DFT results

rev-vdW-DF2 run on reaction Ru(Me-amd)* + O* → Ru* + CH3NC(CH3)(O)NCH3* on Ru(0001), Me-amd: N,N'-dimethylacetamidinate (remark: this method missed its lab check; the saddle is only one stage's, and another may be higher; DFT didn't follow the whole path) finished: ΔE‡ from the separately adsorbed reactants = 2.45 eV
optB88-vdW//rev-vdW-DF2 run on reaction Mo(N(CH3)2)4* + O* → Mo(CH3NCH2)(N(CH3)2)3* + OH* on Mo(110) (remark: the same calculation in rev-vdW-DF2 missed its lab check) finished: ΔE‡ from the separately adsorbed reactants = 1.38 eV